Computed values

r²SCAN with HSE06 band edges predicts that a Sc vacancy (VSc) in rhombohedral ScIn(BO3)2 (space group R-3) has a charge-state transition level (−3/−2) referenced to the VBM of 2.69 eV and a charge-state transition level (−3/−2) under the CBM of 3.28 eV.